Computed values

According to r²SCAN, SrCaW2O8 [I-4m2, No. 119] has a 1D u_rms(Sr) at 298 K of 0.099 angstrom, a 1D u_rms(Ca) at 298 K of 0.107 angstrom, a 1D u_rms(W) at 298 K of 0.094 angstrom and a 1D u_rms(O) at 298 K of 0.137 angstrom.

According to r²SCAN, NaEr(SO4)2 [P21/m, No. 11] has a 1D u_rms(Na) at 298 K of 0.143 angstrom, a 1D u_rms(Er) at 298 K of 0.083 angstrom, a 1D u_rms(S) at 298 K of 0.085 angstrom and a 1D u_rms(O) at 298 K of 0.113 angstrom.

At the r²SCAN level, Mg2CoIr5B2 [P4/mbm, No. 127] shows a 1D u_rms(Mg) at 298 K of 0.083 angstrom, a 1D u_rms(Co) at 298 K of 0.062 angstrom, a 1D u_rms(Ir) at 298 K of 0.060 angstrom and a 1D u_rms(B) at 298 K of 0.072 angstrom.

According to r²SCAN, Ca2MgBiN [P4/mmm] has a 1D u_rms(Ca) at 298 K of 0.089 angstrom, a 1D u_rms(Mg) at 298 K of 0.117 angstrom, a 1D u_rms(Bi) at 298 K of 0.090 angstrom and a 1D u_rms(N) at 298 K of 0.081 angstrom.

At the r²SCAN level, tricopper silicide [Pmmn, No. 59] shows a 1D u_rms(Cu) at 298 K of 0.086 angstrom and a 1D u_rms(Si) at 298 K of 0.078 angstrom.

According to r2SCAN+rVV10, LaRhTe [F-43m, No. 216] has a 1D u_rms(La) at 298 K of 0.081 angstrom, a 1D u_rms(Rh) at 298 K of 0.122 angstrom and a 1D u_rms(Te) at 298 K of 0.084 angstrom.

At the r²SCAN level, double perovskite La2ZnRhO6 shows a 1D u_rms(La) at 298 K of 0.076 angstrom, a 1D u_rms(Zn) at 298 K of 0.074 angstrom, a 1D u_rms(Rh) at 298 K of 0.057 angstrom and a 1D u_rms(O) at 298 K of 0.087 angstrom.

At the r2SCAN+rVV10 level, KErTe2 [R-3m] shows a 1D u_rms(K) at 298 K of 0.137 angstrom, a 1D u_rms(Er) at 298 K of 0.104 angstrom and a 1D u_rms(Te) at 298 K of 0.104 angstrom.

At the r²SCAN level, Zn2SnGeAs4 [I-4, No. 82] shows a 1D u_rms(Zn) at 298 K of 0.109 angstrom, a 1D u_rms(Sn) at 298 K of 0.094 angstrom, a 1D u_rms(Ge) at 298 K of 0.090 angstrom and a 1D u_rms(As) at 298 K of 0.092 angstrom.

According to r²SCAN, lithium thioantimonite [Pna21, No. 33] has a 1D u_rms(Li) at 298 K of 0.165 angstrom, a 1D u_rms(Sb) at 298 K of 0.113 angstrom and a 1D u_rms(S) at 298 K of 0.121 angstrom.

At the r2SCAN+U level, Ca2NiTeO6 [P21/c, No. 14] shows a 1D u_rms(Ca) at 298 K of 0.080 angstrom, a 1D u_rms(Ni) at 298 K of 0.067 angstrom, a 1D u_rms(Te) at 298 K of 0.053 angstrom and a 1D u_rms(O) at 298 K of 0.081 angstrom.

According to r²SCAN, HfMoSi [Pnma] has a 1D u_rms(Hf) at 298 K of 0.057 angstrom, a 1D u_rms(Mo) at 298 K of 0.052 angstrom and a 1D u_rms(Si) at 298 K of 0.061 angstrom.

At the r²SCAN level, Ba5Nb4O15 [P-3m1] shows a 1D u_rms(Ba) at 298 K of 0.083 angstrom, a 1D u_rms(Nb) at 298 K of 0.062 angstrom and a 1D u_rms(O) at 298 K of 0.092 angstrom.

At the r²SCAN level, zirconium disulfide [P21/m, No. 11] shows a 1D u_rms(Zr) at 298 K of 0.079 angstrom and a 1D u_rms(S) at 298 K of 0.084 angstrom.

At the r2SCAN+rVV10 level, CsLa2CuSe4 [Cmcm] shows a 1D u_rms(Cs) at 298 K of 0.125 angstrom, a 1D u_rms(La) at 298 K of 0.093 angstrom, a 1D u_rms(Cu) at 298 K of 0.129 angstrom and a 1D u_rms(Se) at 298 K of 0.104 angstrom.

According to r²SCAN, Fe2Se3S [Pm, No. 6] has a 1D u_rms(Fe) at 298 K of 0.055 angstrom, a 1D u_rms(Se) at 298 K of 0.057 angstrom and a 1D u_rms(S) at 298 K of 0.062 angstrom.

At the r²SCAN level, NaZnAs [P4/nmm, No. 129] shows a 1D u_rms(Na) at 298 K of 0.138 angstrom, a 1D u_rms(Zn) at 298 K of 0.112 angstrom and a 1D u_rms(As) at 298 K of 0.099 angstrom.

At the r²SCAN level, barium nonahydridorhenate [P63/mmc, No. 194] shows a 1D u_rms(Ba) at 298 K of 0.114 angstrom, a 1D u_rms(Re) at 298 K of 0.099 angstrom and a 1D u_rms(H) at 298 K of 0.195 angstrom.

At the r²SCAN level, cobalt carbodiimide [P63/mmc, No. 194] shows a 1D u_rms(Co) at 298 K of 0.081 angstrom, a 1D u_rms(C) at 298 K of 0.080 angstrom and a 1D u_rms(N) at 298 K of 0.091 angstrom.

According to r2SCAN+rVV10, Tl2GeO3 [Cmc21, No. 36] has a 1D u_rms(Tl) at 298 K of 0.134 angstrom, a 1D u_rms(Ge) at 298 K of 0.098 angstrom and a 1D u_rms(O) at 298 K of 0.134 angstrom.

At the r²SCAN level, cesium hexafluoroplatinate(IV) [P-3m1, No. 164] shows a 1D u_rms(Cs) at 298 K of 0.140 angstrom, a 1D u_rms(Pt) at 298 K of 0.115 angstrom and a 1D u_rms(F) at 298 K of 0.154 angstrom.

At the r²SCAN level, cubic tin dioxide [Pa-3, No. 205] shows a 1D u_rms(Sn) at 298 K of 0.055 angstrom and a 1D u_rms(O) at 298 K of 0.070 angstrom.

At the r²SCAN level, Ac4O2S3F2 [P-3m1, No. 164] shows a 1D u_rms(Ac) at 298 K of 0.073 angstrom, a 1D u_rms(O) at 298 K of 0.088 angstrom, a 1D u_rms(S) at 298 K of 0.089 angstrom and a 1D u_rms(F) at 298 K of 0.103 angstrom.

According to r²SCAN, Y4Zr3O12 [P-1, No. 2] has a 1D u_rms(Y) at 298 K of 0.063 angstrom, a 1D u_rms(Zr) at 298 K of 0.060 angstrom and a 1D u_rms(O) at 298 K of 0.077 angstrom.